Relaxed structures from a DFT study of Cu on Ga's site at the threading edge (a-type) dislocation in GaN (P63mc)

They can include metastable forms and reference structures, such as a clean host or a free molecule. Learned potentials proposed many of the starting structures, and made any amorphous part.

The defect in the dipole's cell (CuGa339N340), relaxed in r2SCAN:
680
Lattice="27.1054 0 -0.0001 1.511 27.6512 -0.0001 0 0 10.3674" pbc="T T T"
Ga 16.19 1.612 0
Ga 19.522 1.555 -0.001
Ga 12.821 1.765 0
Ga 9.428 1.943 -0.001
Ga 4.122 4.734 -0.001
Ga 7.867 4.751 0
Ga 17.972 9.801 0.001
Ga 21.075 9.767 -0.001
Ga 14.909 9.943 0.001
Ga 11.894 10.133 0.001
Ga 19.518 12.533 0
Ga 16.496 12.69 0.002
Ga 13.501 12.899 0.002
Ga 10.526 13.127 0.001
Ga 18.057 15.414 0.001
Ga 15.083 15.666 0.004
Ga 12.083 15.866 0.004
Ga 9.047 16.018 0.003
Ga 5.966 16.059 0
Ga 16.745 18.417 0.013
Ga 13.71 18.608 0.007
Ga 10.628 18.749 0.005
Ga 4.371 18.798 0
Ga 7.506 18.817 0.002
Ga 18.907 21.102 0.011
Ga 23.177 21.127 0.018
Ga 15.598 21.288 0.003
Ga 12.351 21.447 0.003
Ga 9.122 21.54 0.001
Ga 5.889 21.556 -0.001
Ga 21.045 23.709 0.004
Ga 17.542 23.889 0.007
Ga 24.534 23.912 0.008
Ga 14.153 24.073 0.002
Ga 10.813 24.223 0.001
Ga 7.507 24.281 -0.001
Ga 19.35 26.496 0.001
Ga 22.723 26.499 0
Ga 15.947 26.657 0.003
Ga 26.138 26.665 0.001
Ga 2.441 26.839 -0.001
Ga 12.558 26.834 0.001
Ga 9.178 26.988 -0.001
N 17.973 9.807 1.946
N 21.077 9.77 1.943
N 24.172 9.853 1.941
N 14.905 9.955 1.949
N 11.877 10.148 1.946
N 27.211 10.056 1.94
N 3.035 10.38 1.922
N 8.943 10.421 1.924
N 5.988 10.653 1.9
N 19.52 12.54 1.935
N 22.574 12.566 1.93
N 16.503 12.705 1.944
N 25.58 12.776 1.934
N 13.51 12.92 1.947
N 1.433 13.073 1.933
N 10.533 13.14 1.94
N 4.437 13.298 1.928
N 7.526 13.318 1.93
N 21.026 15.243 1.911
N 18.053 15.427 1.935
N 24.014 15.468 1.923
N 15.09 15.691 1.949
N 26.966 15.79 1.934
N 12.092 15.885 1.946
N 2.881 15.995 1.936
N 9.059 16.035 1.942
N 5.968 16.073 1.939
N 19.605 18.089 1.909
N 22.422 18.073 1.869
N 25.336 18.507 1.929
N 13.702 18.624 1.95
N 1.269 18.698 1.938
N 4.376 18.803 1.944
N 7.511 18.822 1.946
N 10.631 18.759 1.948
N 23.387 21.226 1.899
N 26.542 21.34 1.946
N 19.52 1.533 1.964
N 16.192 1.587 1.965
N 22.859 1.577 1.964
N 12.821 1.74 1.965
N 26.254 1.728 1.963
N 2.562 1.908 1.966
N 9.425 1.921 1.968
N 5.997 2.084 1.974
N 17.88 4.277 1.959
N 21.165 4.263 1.959
N 24.475 4.335 1.959
N 14.584 4.37 1.961
N 0.734 4.495 1.962
N 11.243 4.533 1.964
N 4.17 4.707 1.971
N 7.819 4.725 1.972
N 19.523 7.005 1.953
N 22.735 7.027 1.952
N 16.32 7.071 1.954
N 25.958 7.143 1.952
N 13.119 7.213 1.956
N 2.095 7.362 1.95
N 9.892 7.413 1.953
N 5.212 7.798 1.95
N 6.781 7.808 1.951
N 16.72 18.442 1.95
N 18.804 21.098 1.967
N 15.56 21.291 1.957
N 12.343 21.442 1.957
N 2.663 21.481 1.95
N 5.896 21.549 1.953
N 9.123 21.534 1.955
N 21.031 23.657 1.983
N 17.542 23.856 1.975
N 24.557 23.919 1.969
N 14.153 24.052 1.965
N 27.95 24.079 1.959
N 4.196 24.219 1.959
N 10.817 24.204 1.962
N 7.51 24.264 1.961
N 19.352 26.464 1.972
N 22.715 26.47 1.97
N 15.95 26.625 1.968
N 26.144 26.643 1.965
N 2.443 26.811 1.963
N 12.561 26.807 1.965
N 5.832 26.963 1.966
N 9.184 26.963 1.967
Ga 17.85 0.676 2.592
Ga 21.194 0.678 2.591
Ga 14.476 0.82 2.593
Ga 24.589 0.827 2.592
Ga 0.889 0.998 2.593
Ga 11.087 0.999 2.594
Ga 4.309 1.167 2.59
Ga 7.682 1.168 2.591
Ga 16.216 3.437 2.592
Ga 19.52 3.381 2.592
Ga 22.833 3.423 2.591
Ga 12.881 3.584 2.592
Ga 26.189 3.565 2.591
Ga 2.485 3.749 2.595
Ga 9.499 3.766 2.596
Ga 5.996 3.964 2.596
Ga 17.907 6.12 2.592
Ga 21.136 6.105 2.591
Ga 14.683 6.214 2.592
Ga 24.376 6.175 2.59
Ga 0.532 6.332 2.589
Ga 11.448 6.376 2.591
Ga 3.82 6.532 2.591
Ga 8.174 6.553 2.593
Ga 19.518 8.842 2.593
Ga 16.398 8.911 2.596
Ga 22.652 8.864 2.592
Ga 25.76 8.979 2.593
Ga 13.322 9.057 2.596
Ga 1.701 9.188 2.594
Ga 10.29 9.248 2.596
Ga 4.61 9.556 2.588
Ga 7.377 9.572 2.588
Ga 17.973 11.636 2.595
Ga 21.058 11.597 2.591
Ga 24.135 11.684 2.589
Ga 14.943 11.799 2.595
Ga 27.151 11.899 2.588
Ga 11.945 12 2.594
Ga 3.005 12.202 2.589
Ga 8.972 12.244 2.592
Ga 5.986 12.41 2.59
Ga 19.504 14.349 2.593
Ga 22.579 14.379 2.582
Ga 16.499 14.536 2.594
Ga 25.577 14.611 2.583
Ga 13.527 14.769 2.594
Ga 1.43 14.906 2.586
Ga 10.531 14.973 2.593
Ga 4.442 15.103 2.591
Ga 7.505 15.124 2.593
Ga 21.05 17.024 2.573
Ga 18.067 17.234 2.594
Ga 23.978 17.299 2.564
Ga 15.145 17.536 2.599
Ga 26.911 17.63 2.583
Ga 12.124 17.723 2.595
Ga 2.848 17.819 2.589
Ga 5.947 17.894 2.591
Ga 9.055 17.859 2.593
Ga 19.991 19.783 2.637
Ga 17.059 20.258 2.589
Ga 25.005 20.333 2.563
Ga 13.895 20.453 2.589
Ga 28.193 20.521 2.581
Ga 4.296 20.63 2.586
Ga 10.706 20.589 2.59
Ga 7.505 20.651 2.589
Ga 19.21 22.921 2.605
Ga 22.896 22.932 2.592
Ga 15.783 23.118 2.594
Ga 26.302 23.159 2.58
Ga 2.554 23.309 2.586
Ga 12.444 23.276 2.591
Ga 5.863 23.382 2.588
Ga 9.148 23.369 2.59
Ga 21.037 25.556 2.591
Ga 17.612 25.707 2.591
Ga 24.474 25.739 2.592
Ga 14.213 25.89 2.593
Ga 27.883 25.91 2.59
Ga 10.841 26.047 2.591
Ga 4.166 26.059 2.589
Ga 7.507 26.107 2.59
Cu 22.338 19.833 2.684
N 17.91 6.125 4.545
N 21.129 6.112 4.544
N 14.707 6.215 4.545
N 24.351 6.181 4.542
N 0.45 6.323 4.539
N 11.532 6.363 4.542
N 3.563 6.49 4.52
N 8.437 6.51 4.522
N 19.515 8.839 4.538
N 16.4 8.903 4.539
N 22.645 8.86 4.535
N 13.339 9.041 4.538
N 25.743 8.968 4.533
N 1.663 9.168 4.529
N 10.332 9.224 4.533
N 4.539 9.54 4.5
N 7.453 9.557 4.502
N 17.964 11.625 4.534
N 21.055 11.588 4.53
N 24.141 11.67 4.527
N 14.935 11.781 4.537
N 27.157 11.883 4.528
N 11.941 11.979 4.537
N 3.002 12.196 4.52
N 8.978 12.237 4.524
N 5.988 12.374 4.511
N 19.494 14.338 4.523
N 22.585 14.364 4.514
N 16.489 14.522 4.533
N 25.585 14.599 4.521
N 13.518 14.748 4.539
N 1.439 14.893 4.526
N 10.523 14.961 4.535
N 4.449 15.086 4.526
N 7.499 15.107 4.528
N 21.022 17.004 4.492
N 18.074 17.236 4.52
N 23.973 17.292 4.499
N 15.152 17.52 4.543
N 26.906 17.616 4.526
N 12.124 17.711 4.542
N 2.847 17.81 4.532
N 5.945 17.888 4.535
N 9.05 17.851 4.538
N 17.141 20.253 4.546
N 24.91 20.315 4.533
N 13.916 20.452 4.55
N 28.164 20.524 4.54
N 4.288 20.636 4.543
N 10.71 20.591 4.547
N 7.503 20.656 4.545
N 2.551 23.33 4.55
N 17.846 0.7 4.559
N 21.196 0.703 4.559
N 14.473 0.848 4.557
N 24.586 0.855 4.556
N 0.888 1.028 4.557
N 11.087 1.024 4.558
N 4.314 1.201 4.561
N 7.677 1.2 4.562
N 19.519 3.398 4.552
N 22.83 3.443 4.552
N 16.216 3.454 4.553
N 12.888 3.6 4.553
N 26.18 3.585 4.552
N 2.472 3.764 4.559
N 9.513 3.777 4.561
N 5.997 4.024 4.572
N 20.198 19.856 4.567
N 21.766 19.885 4.598
N 19.214 22.94 4.576
N 22.851 22.976 4.566
N 15.792 23.129 4.563
N 26.29 23.174 4.551
N 12.446 23.291 4.555
N 5.862 23.399 4.55
N 9.148 23.384 4.552
N 21.032 25.586 4.568
N 17.608 25.739 4.559
N 24.467 25.763 4.56
N 14.212 25.915 4.558
N 27.881 25.939 4.554
N 4.17 26.088 4.555
N 7.507 26.13 4.555
N 10.837 26.073 4.557
Ga 4.884 7.716 5.084
Ga 7.11 7.731 5.086
Ga 16.189 1.613 5.183
Ga 19.522 1.556 5.183
Ga 22.862 1.604 5.182
Ga 12.821 1.766 5.183
Ga 26.25 1.754 5.183
Ga 2.556 1.932 5.182
Ga 9.428 1.943 5.183
Ga 5.996 2.118 5.18
Ga 17.881 4.292 5.181
Ga 21.163 4.28 5.181
Ga 14.591 4.384 5.18
Ga 24.468 4.353 5.179
Ga 0.713 4.508 5.177
Ga 11.262 4.543 5.177
Ga 4.122 4.734 5.183
Ga 7.867 4.751 5.184
Ga 19.522 7.01 5.181
Ga 22.721 7.033 5.18
Ga 16.332 7.073 5.181
Ga 25.913 7.145 5.177
Ga 13.165 7.209 5.179
Ga 1.947 7.353 5.178
Ga 10.042 7.401 5.179
Ga 17.972 9.801 5.185
Ga 21.074 9.768 5.183
Ga 24.167 9.848 5.182
Ga 14.909 9.943 5.185
Ga 27.195 10.047 5.181
Ga 11.894 10.132 5.185
Ga 3.012 10.379 5.176
Ga 8.968 10.418 5.179
Ga 5.989 10.577 5.166
Ga 19.517 12.533 5.186
Ga 22.58 12.56 5.181
Ga 16.494 12.689 5.186
Ga 25.586 12.768 5.178
Ga 13.501 12.898 5.185
Ga 1.441 13.062 5.178
Ga 10.526 13.127 5.184
Ga 4.449 13.27 5.18
Ga 7.513 13.29 5.182
Ga 21.036 15.245 5.182
Ga 18.05 15.41 5.188
Ga 24.013 15.471 5.17
Ga 15.08 15.665 5.188
Ga 26.972 15.774 5.176
Ga 12.081 15.866 5.188
Ga 2.889 15.978 5.181
Ga 9.046 16.018 5.186
Ga 5.965 16.059 5.183
Ga 19.633 18.064 5.206
Ga 22.4 18.116 5.168
Ga 16.734 18.418 5.198
Ga 25.308 18.487 5.171
Ga 13.705 18.608 5.191
Ga 1.256 18.687 5.18
Ga 10.626 18.749 5.188
Ga 4.369 18.798 5.183
Ga 7.504 18.817 5.185
Ga 18.824 21.128 5.207
Ga 23.179 21.147 5.167
Ga 15.582 21.287 5.187
Ga 26.48 21.334 5.173
Ga 12.346 21.447 5.185
Ga 2.643 21.488 5.179
Ga 9.12 21.541 5.184
Ga 5.888 21.556 5.182
Ga 21.039 23.709 5.198
Ga 17.535 23.901 5.195
Ga 24.54 23.92 5.186
Ga 14.15 24.076 5.188
Ga 27.941 24.099 5.181
Ga 4.193 24.24 5.181
Ga 10.812 24.224 5.184
Ga 7.506 24.281 5.183
Ga 19.349 26.497 5.185
Ga 22.722 26.5 5.184
Ga 15.945 26.66 5.186
Ga 26.14 26.667 5.185
Ga 2.441 26.84 5.183
Ga 12.557 26.835 5.185
Ga 5.834 26.99 5.182
Ga 9.177 26.988 5.183
N 19.521 1.533 7.148
N 16.192 1.588 7.149
N 22.859 1.576 7.148
N 12.819 1.744 7.149
N 26.252 1.726 7.147
N 2.562 1.908 7.15
N 17.88 4.277 7.143
N 21.165 4.263 7.142
N 24.475 4.334 7.143
N 14.585 4.37 7.145
N 0.733 4.494 7.146
N 11.242 4.534 7.148
N 19.523 7.006 7.137
N 22.735 7.028 7.136
N 16.321 7.072 7.138
N 25.957 7.143 7.136
N 13.119 7.213 7.14
N 2.094 7.361 7.134
N 9.892 7.414 7.137
N 5.212 7.798 7.134
N 6.78 7.808 7.135
N 17.975 9.811 7.13
N 21.077 9.774 7.127
N 24.171 9.855 7.125
N 14.904 9.954 7.132
N 11.877 10.147 7.13
N 27.211 10.055 7.123
N 3.035 10.379 7.105
N 8.943 10.421 7.108
N 5.988 10.653 7.083
N 19.524 12.552 7.12
N 22.572 12.575 7.115
N 16.502 12.703 7.127
N 25.58 12.775 7.117
N 13.509 12.918 7.131
N 1.434 13.071 7.117
N 10.533 13.139 7.123
N 4.437 13.297 7.111
N 7.526 13.318 7.113
N 21.033 15.281 7.099
N 18.046 15.425 7.12
N 24.018 15.469 7.102
N 15.085 15.687 7.132
N 26.969 15.787 7.117
N 12.089 15.883 7.13
N 2.883 15.994 7.12
N 9.058 16.035 7.125
N 5.968 16.072 7.123
N 19.57 18.103 7.105
N 22.481 18.117 7.082
N 16.698 18.444 7.136
N 25.356 18.502 7.108
N 13.689 18.624 7.134
N 1.278 18.698 7.121
N 4.379 18.803 7.127
N 7.51 18.822 7.13
N 10.626 18.759 7.132
N 18.589 21.158 7.13
N 23.456 21.18 7.102
N 15.502 21.298 7.14
N 26.57 21.343 7.125
N 12.323 21.446 7.139
N 2.672 21.483 7.132
N 5.897 21.55 7.136
N 9.117 21.536 7.138
N 24.555 23.903 7.15
N 14.143 24.059 7.148
N 27.952 24.081 7.142
N 4.197 24.221 7.143
N 10.813 24.207 7.146
N 7.509 24.265 7.144
N 26.141 26.638 7.149
N 2.443 26.812 7.147
N 12.558 26.811 7.149
N 5.832 26.964 7.149
N 9.424 1.922 7.151
N 5.997 2.084 7.157
N 4.17 4.707 7.155
N 7.819 4.725 7.156
N 21.026 23.645 7.17
N 17.52 23.885 7.159
N 19.35 26.464 7.156
N 22.714 26.464 7.154
N 15.944 26.635 7.151
N 9.182 26.964 7.15
Ga 19.918 19.931 7.676
Ga 22.147 19.943 7.663
Ga 17.851 0.676 7.776
Ga 21.194 0.675 7.775
Ga 14.473 0.826 7.777
Ga 24.587 0.824 7.776
Ga 0.889 0.998 7.776
Ga 11.086 1.001 7.778
Ga 4.309 1.168 7.774
Ga 7.682 1.169 7.774
Ga 16.216 3.438 7.776
Ga 19.521 3.381 7.775
Ga 22.832 3.422 7.775
Ga 12.88 3.586 7.776
Ga 26.188 3.564 7.775
Ga 2.485 3.749 7.779
Ga 9.499 3.767 7.78
Ga 5.996 3.964 7.78
Ga 17.907 6.121 7.776
Ga 21.136 6.105 7.775
Ga 14.683 6.215 7.776
Ga 24.376 6.175 7.774
Ga 0.531 6.331 7.773
Ga 11.448 6.377 7.774
Ga 3.819 6.531 7.774
Ga 8.174 6.553 7.776
Ga 19.519 8.844 7.777
Ga 16.399 8.913 7.779
Ga 22.651 8.865 7.776
Ga 25.759 8.979 7.776
Ga 13.322 9.057 7.78
Ga 1.701 9.188 7.777
Ga 10.29 9.247 7.78
Ga 4.61 9.555 7.771
Ga 7.377 9.572 7.772
Ga 17.977 11.642 7.778
Ga 21.058 11.602 7.774
Ga 24.133 11.687 7.772
Ga 14.943 11.797 7.779
Ga 27.151 11.898 7.771
Ga 11.945 11.999 7.777
Ga 3.005 12.201 7.772
Ga 8.972 12.243 7.776
Ga 5.986 12.409 7.774
Ga 19.511 14.368 7.774
Ga 22.576 14.392 7.767
Ga 16.497 14.534 7.779
Ga 25.579 14.608 7.766
Ga 13.524 14.767 7.778
Ga 1.433 14.903 7.77
Ga 10.529 14.971 7.777
Ga 4.443 15.102 7.775
Ga 7.505 15.123 7.777
Ga 21.04 17.077 7.754
Ga 18.056 17.24 7.782
Ga 24.012 17.287 7.757
Ga 15.133 17.532 7.781
Ga 26.927 17.624 7.767
Ga 12.117 17.72 7.779
Ga 2.854 17.817 7.773
Ga 5.948 17.894 7.775
Ga 9.052 17.858 7.777
Ga 16.991 20.265 7.791
Ga 25.069 20.316 7.765
Ga 13.866 20.455 7.776
Ga 28.211 20.521 7.766
Ga 4.301 20.63 7.771
Ga 10.696 20.589 7.775
Ga 7.503 20.651 7.773
Ga 19.17 22.917 7.784
Ga 22.906 22.931 7.777
Ga 15.771 23.12 7.773
Ga 26.311 23.156 7.767
Ga 2.557 23.311 7.769
Ga 12.438 23.278 7.774
Ga 5.863 23.383 7.772
Ga 9.146 23.37 7.774
Ga 21.034 25.55 7.775
Ga 17.604 25.72 7.779
Ga 24.472 25.731 7.776
Ga 14.21 25.894 7.777
Ga 27.884 25.91 7.774
Ga 10.839 26.049 7.775
Ga 4.167 26.06 7.773
Ga 7.507 26.108 7.774
N 17.846 0.699 9.743
N 21.197 0.702 9.742
N 14.473 0.846 9.741
N 24.586 0.853 9.739
N 0.888 1.027 9.74
N 11.087 1.024 9.742
N 4.314 1.201 9.745
N 7.678 1.2 9.746
N 19.519 3.397 9.736
N 22.83 3.443 9.735
N 16.216 3.453 9.737
N 12.888 3.599 9.737
N 26.18 3.584 9.736
N 2.472 3.764 9.743
N 9.513 3.777 9.745
N 17.91 6.125 9.729
N 21.128 6.112 9.728
N 14.708 6.215 9.728
N 24.351 6.18 9.726
N 0.45 6.322 9.723
N 11.533 6.363 9.726
N 3.563 6.489 9.704
N 8.437 6.51 9.705
N 19.515 8.838 9.721
N 16.4 8.903 9.722
N 22.645 8.859 9.719
N 13.339 9.041 9.722
N 25.744 8.967 9.716
N 1.663 9.167 9.713
N 10.332 9.224 9.717
N 4.539 9.54 9.684
N 7.453 9.557 9.685
N 17.965 11.625 9.717
N 21.056 11.587 9.713
N 24.142 11.669 9.71
N 14.936 11.782 9.721
N 27.158 11.881 9.712
N 11.942 11.98 9.721
N 3.003 12.195 9.704
N 8.979 12.237 9.708
N 5.988 12.374 9.694
N 19.497 14.337 9.703
N 22.589 14.361 9.697
N 16.493 14.524 9.718
N 25.588 14.595 9.705
N 13.519 14.749 9.724
N 1.441 14.892 9.71
N 10.524 14.961 9.719
N 4.45 15.086 9.71
N 7.5 15.107 9.712
N 21.035 16.997 9.662
N 18.089 17.24 9.711
N 23.989 17.282 9.683
N 15.158 17.52 9.728
N 26.913 17.613 9.71
N 12.127 17.711 9.726
N 2.85 17.809 9.717
N 5.947 17.888 9.719
N 9.052 17.851 9.723
N 20.262 19.845 9.724
N 21.822 19.857 9.697
N 24.92 20.303 9.719
N 13.923 20.453 9.739
N 28.166 20.524 9.726
N 4.289 20.636 9.727
N 10.712 20.591 9.733
N 7.504 20.656 9.729
N 22.848 22.964 9.738
N 15.794 23.128 9.744
N 26.289 23.171 9.735
N 2.551 23.33 9.734
N 12.447 23.291 9.739
N 5.862 23.399 9.734
N 9.149 23.384 9.736
N 17.61 25.735 9.748
N 24.466 25.757 9.742
N 14.213 25.914 9.743
N 27.881 25.938 9.739
N 4.17 26.088 9.739
N 7.507 26.13 9.739
N 10.837 26.073 9.741
N 5.997 4.024 9.756
N 17.164 20.254 9.754
N 19.22 22.933 9.757
N 21.032 25.587 9.751
Ga 4.884 7.716 10.268
Ga 7.111 7.731 10.27
Ga 5.989 10.577 10.35
Ga 22.862 1.604 10.366
Ga 26.249 1.753 10.366
Ga 2.556 1.932 10.366
Ga 5.996 2.118 10.364
Ga 17.881 4.291 10.365
Ga 21.163 4.279 10.365
Ga 14.591 4.384 10.364
Ga 24.468 4.353 10.363
Ga 0.713 4.508 10.36
Ga 11.263 4.543 10.361
Ga 19.522 7.01 10.365
Ga 22.721 7.033 10.363
Ga 16.332 7.073 10.365
Ga 25.913 7.145 10.361
Ga 13.165 7.209 10.363
Ga 1.947 7.353 10.361
Ga 10.042 7.401 10.363
Ga 24.167 9.848 10.365
Ga 27.195 10.046 10.365
Ga 3.012 10.378 10.36
Ga 8.968 10.418 10.363
Ga 22.581 12.558 10.364
Ga 25.587 12.766 10.362
Ga 1.442 13.062 10.362
Ga 4.45 13.27 10.364
Ga 7.513 13.29 10.366
Ga 21.039 15.244 10.359
Ga 24.016 15.467 10.359
Ga 26.974 15.773 10.36
Ga 2.89 15.978 10.365
Ga 19.662 18.086 10.352
Ga 22.413 18.106 10.355
Ga 25.314 18.482 10.361
Ga 1.259 18.687 10.365
Ga 26.477 21.332 10.362
Ga 2.643 21.488 10.364
Ga 27.94 24.098 10.365
Ga 4.193 24.24 10.365
Ga 5.834 26.989 10.366
